First-principles data

We ran PBEsol on r2SCAN geometries on Bi substituted at the Mo position in non-crystalline Mo2C (arithmetic mean over sites) (remark: not checked against measurements; a learned potential made the glass; some hops end in hardly any well; some hops differ from the host atom's; only 2 sites gave a value; sites were chosen for an easy hop of the host's atom) and found that its activation energy of the vacancy hop relative to that of Mo itself (difference in barriers minus vacancy binding) is -1.55 eV.